DFT results

| Formula | Functional | Remark | log10 of the forward rate constant in s⁻¹ at 200 °C | log10 of the forward rate constant in s⁻¹ at 300 °C | log10 of the forward rate constant in s⁻¹ at 400 °C | log10 of the reverse rate constant in s⁻¹ at 300 °C, per site at unit coverages |
|---|---|---|---|---|---|---|
| CHNH* → CNH* + H* step on the Al-terminated γ-TiAl(110) slab | harmonic transition-state theory on optB88-vdW//rev-vdW-DF2 | the same calculation in rev-vdW-DF2 missed its lab check on barriers | 11.2 | 11.6 | 11.9 | 7.6 |